DFT results

| compound | space group | theory | result |
|---|---|---|---|
| Sb2Se5Sr2 | Ima2 | r²SCAN+rVV10 | electron density of states mass 0.33 m_e; effective density of conduction states at 300 K 4.7e+18 per cm³; distance to the next conduction band 0.32 eV; hole mass 0.13 m_e; hole density of states mass 0.13 m_e; effective density of valence states at 300 K 1.1e+18 per cm³ |
| BeF5K3 | I4/mcm | r2SCAN | electron density of states mass 0.56 m_e; effective density of conduction states at 300 K 1e+19 per cm³; distance to the next conduction band 2.66 eV; hole mass 6.5 m_e; hole density of states mass 26 m_e; effective density of valence states at 300 K 3.3e+21 per cm³ |
| Cl5CsMgRb2 | Immm | r²SCAN+rVV10 | electron density of states mass 0.46 m_e; effective density of conduction states at 300 K 7.8e+18 per cm³; distance to the next conduction band 1.30 eV; hole mass 3.2 m_e; hole density of states mass 9.2 m_e; effective density of valence states at 300 K 7.1e+20 per cm³ |
| Br5CdKZn | C2/c | r²SCAN+rVV10 | electron density of states mass 0.38 m_e; effective density of conduction states at 300 K 5.8e+18 per cm³; distance to the next conduction band 1.50 eV; hole mass 3.2 m_e; hole density of states mass 6.0 m_e; effective density of valence states at 300 K 3.7e+20 per cm³ |
| C14H21NO3 | P21 | r²SCAN+rVV10 | electron density of states mass 8.3 m_e; effective density of conduction states at 300 K 6e+20 per cm³; distance to the next conduction band 0.15 eV; hole mass 15 m_e; hole density of states mass 8.6 m_e; effective density of valence states at 300 K 6.4e+20 per cm³ |
| Bi6FeNb3O18 | P1 | r²SCAN+U | electron density of states mass 5.5 m_e; effective density of conduction states at 300 K 3.2e+20 per cm³; distance to the next conduction band of its spin 0.07 eV; hole mass 5.3 m_e; hole density of states mass 6.2 m_e; effective density of valence states at 300 K 3.9e+20 per cm³ |
| AgCl4CoCs | P2_1/m | r²SCAN+U+rVV10 | electron density of states mass 9.2 m_e; effective density of conduction states at 300 K 7e+20 per cm³; distance to the next conduction band of its spin 0.02 eV; hole mass 4.0 m_e; hole density of states mass 8.3 m_e; effective density of valence states at 300 K 6e+20 per cm³ |
| Ho3Li4PmSe8 | R-3m | r2SCAN | electron density of states mass 0.94 m_e; effective density of conduction states at 300 K 2.3e+19 per cm³; distance to the next conduction band 0.00 eV; hole mass 0.77 m_e; hole density of states mass 2.1 m_e; effective density of valence states at 300 K 7.7e+19 per cm³ |
| B2GeO6V | R-3 | r²SCAN+U | electron density of states mass 1.4 m_e; effective density of conduction states at 300 K 4.4e+19 per cm³; distance to the next conduction band of its spin 0.98 eV; hole mass 21 m_e; hole density of states mass 19 m_e; effective density of valence states at 300 K 2.1e+21 per cm³ |
| strontium indium sulfide (SrIn2S4) | Cccm | r²SCAN+rVV10 | electron density of states mass 0.32 m_e; effective density of conduction states at 300 K 4.6e+18 per cm³; distance to the next conduction band 0.86 eV; hole mass 1.1 m_e; hole density of states mass 2.2 m_e; effective density of valence states at 300 K 8.4e+19 per cm³ |
| AsKMoO6 | Pnma | r2SCAN | electron density of states mass 6.0 m_e; effective density of conduction states at 300 K 3.7e+20 per cm³; distance to the next conduction band 0.00 eV; hole mass 5.2 m_e; hole density of states mass 7.4 m_e; effective density of valence states at 300 K 5e+20 per cm³ |
| KBi(C2O4)2·5H2O | Fdd2 | r²SCAN+rVV10 | electron density of states mass 7.9 m_e; effective density of conduction states at 300 K 5.6e+20 per cm³; distance to the next conduction band 0.01 eV; hole mass 2.8 m_e; hole density of states mass 3.1 m_e; effective density of valence states at 300 K 1.4e+20 per cm³ |
| H7IrRb2 | C2/c | r2SCAN | electron density of states mass 1.0 m_e; effective density of conduction states at 300 K 2.7e+19 per cm³; distance to the next conduction band 0.38 eV; hole mass 47 m_e; hole density of states mass 20 m_e; effective density of valence states at 300 K 2.2e+21 per cm³ |
| Na3O6Te2Tl | P-3 | r2SCAN | electron density of states mass 3.6 m_e; effective density of conduction states at 300 K 1.7e+20 per cm³; distance to the next conduction band 0.85 eV; hole mass 3.0 m_e; hole density of states mass 4.0 m_e; effective density of valence states at 300 K 2e+20 per cm³ |
| RbS8V5 | Cm | r2SCAN | electron density of states mass 2.1 m_e; effective density of conduction states at 300 K 7.8e+19 per cm³; distance to the next conduction band of its spin 0.10 eV; distance to the conduction bottom of the other spin 0.23 eV; hole mass 1.7 m_e; hole density of states mass 1.2 m_e |
| C5H5CuN3O6 | C2/c | r²SCAN+rVV10 | electron density of states mass 28 m_e; effective density of conduction states at 300 K 3.6e+21 per cm³; distance to the next conduction band of its spin 0.00 eV; hole density of states mass 19 m_e; effective density of valence states at 300 K 2.1e+21 per cm³; distance to the next valence band of its spin 0.00 eV |